Sr2AsI, (11-20) film, about 9 Å thick (on the ordered crystal's own axes) by r²SCAN → ionization potential 3.56 eV
ScRhPt2 (space group P4/mmm), neutral Pt vacancy, 32-atom cell, from the pure elements by PET-OMat-S (machine-learned potential) → formation energy E_f 2.34 eV
rock-salt SnSe (space group Fm-3m), (110) surface, 14.7 Å film by r²SCAN → surface formation energy 0.34 J/m2
Zn2CdS3 (space group Cmc21), (110) surface, 5.8 Å film by LDA → calculated band gap 2.21 eV
trigonal Al₅InP₃As₃ (space group P3m1, No. 156), tin at the aluminum position (site 4 of 5), 20% Sn doping by LDA → electronic density of states near the Fermi level (within about 0.4 eV) 0.313 states/eV per atom
Mn2Fe5 (space group P-1), (100) surface, 8.7 Å film by MEAM (force field) → surface formation energy 2.29 J/m2
ZnTi₃C₂ MAX phase, neutral zinc monovacancy, pure-element reservoirs, 48-atom supercell by SOGGA (remark: doubtful: it includes the strain energy of another functional's geometry) → formation energy E_f 1.95 eV
monoclinic Mo₃S₂Se₄ (space group Cm, No. 8), atomically thin sheet, number of layers: 1 by rVV10 → calculated band gap 1.47 eV
tetragonal Al₄NPAs₂ (space group I-42m, No. 121) by PBEsol → elastic tensor component C44 65.50 GPa, ω_max(Γ) of the simulation cell 563.7 1/cm, Poisson's ratio (Voigt–Reuss–Hill average) 0.280, empirically estimated Vickers hardness 7.534 GPa, vL (polycrystal) 6.904 km s⁻¹, transverse sound velocity vt of the polycrystalline aggregate 3.819 km s⁻¹
tetragonal AgMgBaGe₂ (space group I-4m2, No. 119), zinc at the germanium position, site fraction 1/18 by r²SCAN → length of lattice vector a 4.574 Å, unit cell dimension c 11.31 Å, mean dopant–neighbour distance over the 5 closest atoms 2.717 Å, relative change in volume per atom 0.142 %
trigonal TcNiBr₆ (space group P-31m, No. 162) by HSE06 (remark: doubtful: the run may have ended in a false, metastable or unconverged electronic or spin state) → calculated width of the largest electronic gap close to EF 1.591 eV, calculated E_LUMO − E_HOMO 1.591 eV, largest atomic spin magnetic moment 1.556 μ_B
rhombohedral Ga₄Ag₂PdBa(10-10) (space group R-3m, No. 166), slab thickness = 5.1 Å by r2SCAN+D3(BJ)-ATM → WF 3.65 eV